Computed values

Compound	Symmetry	Case	Theory	Remark	Result
β-Ga2O3	C2/m	F on O's site next to a vacancy of Ga, on the Ga site with 4 O neighbours at a mean 1.84 Å and the O site with 3 Ga neighbours at a mean 1.91 Å, net spin 1 μB at charge -1 and 0 μB at charge -2, in a metastable form at charge -1	HSE06 hybrid DFT	-	ε(1-/2-) − Ev 1.54 eV; Ec − ε(1-/2-) 2.67 eV
AlH(CH3)2 adsorbate on Al-terminated RuAl(100) bearing 5.6 Cl atoms nm⁻²	-	supercell area of 1.07 nm²	optB88-vdW//rev-vdW-DF2	the same calculation in rev-vdW-DF2 missed its lab check on clean surfaces; the search may have missed a lower arrangement of the layer	adsorption energy ΔE_ads (exothermic negative) -2.27 eV; change in adsorption energy relative to the clean surface (positive = weaker binding) -0.30 eV